| Compound | Symmetry | System | Method | Surface energy [J/m^2] |
|---|---|---|---|---|
| SrBi2O6 | P63/mcm | (10-11)-oriented surface, 8.8 Å slab | DFT (PBEsol) | 1.03 |